DFT results

r2SCAN with spin–orbit coupling gives C₂H₄CdCl₂N₄ (space group P2₁/c) a spin-splitting energy ΔE (VB) of 0.00 meV, a valence-band spin-splitting strength αv of 0.00 eV Å, an energy separation of the spin-split conduction bands of 0.00 meV and a conduction band spin splitting parameter αc of 0.00 eV Å.
r2SCAN with spin–orbit coupling gives F6 K1 Sn1 Tl1 (space group P3̄1c) a spin-splitting energy ΔE (VB) of 0.00 meV, a valence-band spin-splitting strength αv of 0.00 eV Å, an energy separation of the spin-split conduction bands of 0.00 meV and a conduction band spin splitting parameter αc of 0.00 eV Å.
r2SCAN with spin–orbit coupling predicts that Li2 N1 O2 P1 (space group Cmc2₁) has a spin-splitting energy ΔE (VB) of 0.00 meV and an energy separation of the spin-split conduction bands of 0.00 meV.
r2SCAN with spin–orbit coupling gives C₆H₆O₂S (space group P2₁/c) a spin-splitting energy ΔE (VB) of 0.00 meV, a valence-band spin-splitting strength αv of 0.00 eV Å, an energy separation of the spin-split conduction bands of 0.00 meV and a conduction band spin splitting parameter αc of 0.00 eV Å.
r2SCAN with spin–orbit coupling predicts that Bi1 Ca2 O1 Sb1 Sr2 (space group I4mm) has a spin-splitting energy ΔE (VB) of 0.00 meV and an energy separation of the spin-split conduction bands of 0.00 meV.
r2SCAN with spin–orbit coupling gives Ge2 N2 O1 (space group Cmc2₁) a spin-splitting energy ΔE (VB) of 0.00 meV and an energy separation of the spin-split conduction bands of 0.00 meV.
r2SCAN with spin–orbit coupling predicts that Cd1 Cs2 O2 (space group C2/m) has a spin-splitting energy ΔE (VB) of 0.00 meV, a valence-band spin-splitting strength αv of 0.00 eV Å, an energy separation of the spin-split conduction bands of 0.00 meV and a conduction band spin splitting parameter αc of 0.00 eV Å.
r2SCAN with spin–orbit coupling predicts that alpha-SnWO₄ has a spin-splitting energy ΔE (VB) of 0.00 meV, a valence-band spin-splitting strength αv of 0.00 eV Å, an energy separation of the spin-split conduction bands of 0.00 meV and a conduction band spin splitting parameter αc of 0.00 eV Å.
r2SCAN with spin–orbit coupling predicts that ordered Ba₁.₅Sr₀.₅CaMoO₆ (space group P4̄m2) has a spin-splitting energy ΔE (VB) of 0.00 meV and an energy separation of the spin-split conduction bands of 0.00 meV.
r2SCAN with spin–orbit coupling gives I1 Mo1 Na1 O6 (space group P2₁) a spin-splitting energy ΔE (VB) of 0.00 meV and an energy separation of the spin-split conduction bands of 110 meV.
r2SCAN with spin–orbit coupling gives In2SnO5 (space group Pnma) a spin-splitting energy ΔE (VB) of 0.00 meV, a valence-band spin-splitting strength αv of 0.00 eV Å, an energy separation of the spin-split conduction bands of 0.00 meV and a conduction band spin splitting parameter αc of 0.00 eV Å.
r2SCAN with spin–orbit coupling predicts that KNa2CuO2 (space group I4mm) has a spin-splitting energy ΔE (VB) of 0.00 meV and an energy separation of the spin-split conduction bands of 0.00 meV.
r2SCAN with spin–orbit coupling gives C₁₂H₁₀HgSe₂ (space group P2₁/c) a spin-splitting energy ΔE (VB) of 0.00 meV, a valence-band spin-splitting strength αv of 0.00 eV Å, an energy separation of the spin-split conduction bands of 0.00 meV and a conduction band spin splitting parameter αc of 0.00 eV Å.
r2SCAN with spin–orbit coupling predicts that Ba3CdGe2O8 (space group P-3m1) has a spin-splitting energy ΔE (VB) of 0.00 meV, a valence-band spin-splitting strength αv of 0.00 eV Å, an energy separation of the spin-split conduction bands of 0.00 meV and a conduction band spin splitting parameter αc of 0.00 eV Å.
r2SCAN with spin–orbit coupling gives Al1 Ga1 S3 (space group C2/m) a spin-splitting energy ΔE (VB) of 0.00 meV, a valence-band spin-splitting strength αv of 0.00 eV Å, an energy separation of the spin-split conduction bands of 0.00 meV and a conduction band spin splitting parameter αc of 0.00 eV Å.
r2SCAN with spin–orbit coupling gives SbSeS5 (space group P1) a spin-splitting energy ΔE (VB) of 36 meV, a valence-band spin-splitting strength αv of 0.22 eV Å and an energy separation of the spin-split conduction bands of 33 meV.
r2SCAN with spin–orbit coupling gives C₆H₁₅BrN₂O₄ (space group P2₁) a spin-splitting energy ΔE (VB) of 6 meV and an energy separation of the spin-split conduction bands of 0.00 meV.
r2SCAN with spin–orbit coupling gives Br6 Cl2 Ga2 Ge1 (space group P3̄) a spin-splitting energy ΔE (VB) of 0.00 meV, a valence-band spin-splitting strength αv of 0.00 eV Å, an energy separation of the spin-split conduction bands of 0.00 meV and a conduction band spin splitting parameter αc of 0.00 eV Å.
r2SCAN with spin–orbit coupling gives Zr2CoRhSb2 (space group Pm) a spin-splitting energy ΔE (VB) of 0.00 meV, an energy separation of the spin-split conduction bands of 0.00 meV and a conduction band spin splitting parameter αc of 0.06 eV Å.
r2SCAN with spin–orbit coupling predicts that Cs2 Hg1 Se2 (space group Pbam) has a spin-splitting energy ΔE (VB) of 0.00 meV, a valence-band spin-splitting strength αv of 0.00 eV Å, an energy separation of the spin-split conduction bands of 0.00 meV and a conduction band spin splitting parameter αc of 0.00 eV Å.
r2SCAN with spin–orbit coupling gives H5 Na3 Pd1 (space group P4/mbm) a spin-splitting energy ΔE (VB) of 0.00 meV, a valence-band spin-splitting strength αv of 0.00 eV Å, an energy separation of the spin-split conduction bands of 0.00 meV and a conduction band spin splitting parameter αc of 0.00 eV Å.
r2SCAN with spin–orbit coupling gives F6 Pa1 Tl1 (space group R3̄m) a spin-splitting energy ΔE (VB) of 0.00 meV, a valence-band spin-splitting strength αv of 0.00 eV Å, an energy separation of the spin-split conduction bands of 0.00 meV and a conduction band spin splitting parameter αc of 0.00 eV Å.
r2SCAN with spin–orbit coupling predicts that Ba3 Se7 Zr2 (space group I4/mmm) has a spin-splitting energy ΔE (VB) of 0.00 meV, a valence-band spin-splitting strength αv of 0.00 eV Å, an energy separation of the spin-split conduction bands of 0.00 meV and a conduction band spin splitting parameter αc of 0.00 eV Å.
r2SCAN with spin–orbit coupling gives F9 Hg2 Pb1 Rb3 (space group P3̄m1) a spin-splitting energy ΔE (VB) of 0.00 meV, a valence-band spin-splitting strength αv of 0.00 eV Å, an energy separation of the spin-split conduction bands of 0.00 meV and a conduction band spin splitting parameter αc of 0.00 eV Å.